DFT results

Compound & Symmetry & Case & Functional & Remark & Result \\
\hline
C$_{20}$H$_{12}$FeN$_8$Pd & P$\bar{1}$ & CB electrons & r2SCAN + SOC & The undoped crystal's own electrons and holes change the coefficient by 10 μV/K or more up to 10¹⁸ per cm³ at 900 K, and the second set's often at heavier doping and lower temperature too. Those values hang on the gap, and on giving electrons and holes the same relaxation time. r2SCAN usually makes a gap too narrow. HSE06 gives these bands a gap of 2.87 eV; The electrons are so heavy that they may hop rather than move in bands, which the calculation assumes & Seebeck coefficient S at T = 600 K and doping concentration 1e+18 cm⁻³ -739 μV/K; Seebeck coefficient S at T = 600 K and doping concentration 1e+19 cm⁻³ -540 μV/K; Seebeck coefficient S at T = 600 K and doping concentration 1e+20 cm⁻³ -340 μV/K; Seebeck coefficient S at T = 600 K and doping concentration 1e+21 cm⁻³ -124 μV/K \\
Ag1 B4 F1 O6 & C2 & holes in the valence band & r2SCAN + SOC & The holes are so heavy that they may hop rather than move in bands, which the calculation assumes & Seebeck coefficient S at T = 300 K and doping concentration 1e+18 cm⁻³ 816 μV/K; Seebeck coefficient S at T = 300 K and doping concentration 1e+19 cm⁻³ 617 μV/K; Seebeck coefficient S at T = 300 K and doping concentration 1e+20 cm⁻³ 419 μV/K; Seebeck coefficient S at T = 300 K and doping concentration 1e+21 cm⁻³ 220 μV/K \\
LaScTe3 & Pnma & at 600 K & r2SCAN+rVV10 & - & κ$_{lat}$ 0.67 W m⁻¹ K⁻¹; lattice thermal conductivity κ$_l$ in the absence of isotopic disorder 0.67 W m⁻¹ K⁻¹; lattice thermal conductivity at a grain size of 100 nm 0.61 W m⁻¹ K⁻¹; lattice contribution to the thermal diffusivity 0.52 mm²/s; C$_V$/V 1.30 MJ/(m³ K); anharmonic linewidth/frequency (heat-capacity-weighted, %) 4.7 \\
Cs2AgTaS4 & Fddd & - & r2SCAN+rVV10 & - & u$_{rms}$(Cs) along a at 298 K 0.203 Å; √⟨u_b²⟩ of Cs at 298 K 0.181 Å; u$_{rms}$ of Cs along c at 298 K 0.161 Å; u$_{rms}$(Ag) along a at 298 K 0.109 Å; √⟨u_b²⟩ of Ag at 298 K 0.186 Å; u$_{rms}$ of Ag along c at 298 K 0.230 Å \\